First-principles data

Ca<sub>2</sub>CdSnS<sub>4</sub> in P4/mmm, no. 123 | GGA-PBE | density 3.940 g/cm³ | mean nearest-neighbour distance 2.845 Å | cell length a 5.690 Å | c 5.721 Å | Sn-site bond length averaged over the 6 nearest neighbours 2.850 Å
La<sub>2</sub>CdPb in Amm2, no. 38 | GGA-PBE | density 7.468 g/cm³ | mean nearest-neighbour distance 3.226 Å | cell length a 4.674 Å | lattice parameter b 4.692 Å | c 12.11 Å | Pb-site bond length averaged over the 2 nearest neighbours 3.077 Å
Sc2FeAl3 in R-3m | GGA-PBE | density 3.688 g/cm³ | mean nearest-neighbour distance 2.732 Å | cell length a 5.307 Å | c 12.56 Å | Sc-site bond length averaged over the 16 nearest neighbours 3.111 Å
IrNi2PdSi4 in #6 | GGA-PBE | density 8.034 g/cm³ | mean nearest-neighbour distance 2.363 Å | cell length a 5.371 Å | lattice parameter b 3.431 Å | c 5.926 Å | conventional unit cell angle β 90.33 deg
TlHgCl3 in Pm-3m | r²SCAN | density 5.829 g/cm³ | mean nearest-neighbour distance 2.849 Å | cell length a 5.262 Å | Tl-site bond length averaged over the 12 nearest neighbours 3.720 Å
Na<sub>3</sub>AsSe<sub>3</sub> in P2<sub>1</sub>3, no. 198, +1.2% equibiaxial strain in (001) | GGA-PBEsol | density 3.650 g/cm³ | mean nearest-neighbour distance 2.655 Å | minimum first-shell coordination distance d<sub>min</sub> of Se 2.419 Å | longest Se bond length in the first coordination shell 2.420 Å | strain along the (001) plane normal -0.948 %
PdNiAuZn in P4/nmm, no. 129 | GGA-PBEsol | density 12.91 g/cm³ | mean nearest-neighbour distance 2.596 Å
Ge<sub>2</sub>BiGaTe<sub>5</sub> in P3m1, no. 156 | rev-vdW-DF2 | density 6.763 g/cm³ | mean nearest-neighbour distance 2.946 Å | cell length a 4.229 Å | c 16.83 Å | Bi-site bond length averaged over the 6 nearest neighbours 3.163 Å
ordered Ti<sub>0.5</sub>Hf<sub>0.5</sub>GeSi in C2, no. 5 | GGA-PBE | density 7.323 g/cm³ | mean nearest-neighbour distance 2.643 Å | cell length a 5.049 Å | lattice parameter b 8.646 Å | c 5.109 Å | conventional unit cell angle β 119.5 deg
Ca<sub>2</sub>ZrPbO<sub>6</sub> in P4/mmm, no. 123 | GGA-PBEsol | density 5.538 g/cm³ | mean nearest-neighbour distance 2.227 Å | cell length a 4.152 Å | c 8.253 Å | Zr-site bond length averaged over the 6 nearest neighbours 2.059 Å
V<sub>4</sub>TiCN<sub>4</sub> in P3m1, no. 156 | GGA-PBE | density 5.905 g/cm³ | mean nearest-neighbour distance 2.070 Å | cell length a 2.789 Å | c 13.34 Å | V-site bond length averaged over the 6 nearest neighbours 2.075 Å
LiF in Fm-3m, no. 225, -0.8% [001] uniaxial strain | GGA-PBEsol | density 2.705 g/cm³ | mean nearest-neighbour distance 1.983 Å | minimum first-shell coordination distance d<sub>min</sub> of Li 1.983 Å | longest Li bond length in the first coordination shell 2.003 Å | mean ε<sub>trans</sub> 0.214 % [lab value: unstrained LiF (cubic, Fm-3m): density = 2.64 g/cm³ (298 K)]